Computed values

1. CuInSe₂:P (N_P = 10^15.7 cm⁻³, T_growth = 450 °C, anion share = 0.8, Cu share = 0.5): VASP (PBEsol with hybrid band edges) log10 of the p-type carrier density in 1/cm³ 16.09, EA − EV 0.0457 eV, log10(compensating charge concentration [cm^-3]) 19.39, μ − μ_sat 0.199 eV
2. SnSb2Te4 (R-3m): r2SCAN+rVV10 sliding barrier ΔE_slide 2.60 meV/Å²
3. CsWPt₅Tl₂ (P4/mmm, no. 123): r2SCAN+rVV10 total magnetic moment per atom 0.00 μ_B/atom
4. NaVTeO6 (R3): r2SCAN+U volume 11.3 Å^3/atom
5. WRe₂AlSi (I4mm, no. 107): r2SCAN meta-GGA total magnetic moment per atom 0.00 μ_B/atom
6. RbSbF6 (R-3): r2SCAN meta-GGA E_f -2.79 eV per atom
7. LuMn₂Si₂ (I4/mmm, no. 139): r2SCAN meta-GGA mass per unit volume 7.45 g/cm^3, formation energy ΔEcp relative to the most competing phases -49 meV per atom, cohesion energy 4.64 eV per atom, DOS at the Fermi level 0.37 per eV per atom
8. WIr₃ (111) surface (Pm3̄m, no. 221): DFT (PBE) specific surface energy 2.28 J m⁻²
9. CaThSi₂ (Pmmn, no. 59): r2SCAN+rVV10 E_f -0.64 eV per atom
10. Cs₂Mg₂(SO₄)₃ (0001) surface (P3, no. 143): r2SCAN meta-GGA specific surface energy 0.23 J m⁻²
11. Na₂PtH₆ (Fm3̄m, no. 225): DD-r2SCANH with spin-orbit coupling theoretical bandgap 5.80 eV
12. NaLiMoO₄ (P4₁22, no. 91): r2SCAN meta-GGA EST (electron) 1.07 eV, self-trapped electron level depth 2.36 eV, energy level below the CBM of an electron self-trapped on Mo 2.36 eV